First-principles data

Compound  Space group  Method  Energy of formation [eV per atom]
rhombohedral Na₅LiO₆  R32  RPA@r²SCAN  -1.3
BaCaAu2Ag2  P-3m1  r²SCAN+SOC  -0.6
orthorhombic BAl₂PAs₂  Immm  r²SCAN+SOC  0.2
InAlPAs  Pmm2  DFT (r2SCAN)  -0.5